Simulation summary

compound, system, functional, remark, log10 of the rate constant (s⁻¹) for reaction from the adsorbed state at 100 °C, log10 of the rate constant (s⁻¹) for reaction from the adsorbed state at 200 °C, log10 of the rate constant (s⁻¹) for reaction from the adsorbed state at 300 °C, log10 of the rate constant (s⁻¹) for reaction from the adsorbed state at 400 °C
α-cristobalite SiO2(101) surface with 4.9 single silanol groups/nm², "reaction Ge-O-H* + Ti(OMe)4 → Ge-O-Ti(OMe)3* + MeOH (next cycle's ligand exchange; following O-H* + GeCl4 → O-GeCl3* + HCl and then O-GeCl3* + H2O → O-GeCl2(OH)* + HCl and then O-GeCl2(OH)* + H2O → O-GeCl(OH)2* + HCl and then O-GeCl(OH)2* + H2O → O-Ge(OH)3* + HCl; the grafted Ge is bonded to one O of the surface), 1.63 nm² supercell", transition-state theory on HSE06-D3(BJ)//r2SCAN+rVV10, r2SCAN+rVV10 missed its lab check on barriers; the products lie above the transition state, 6.5, 7.7, 8.4, 9.0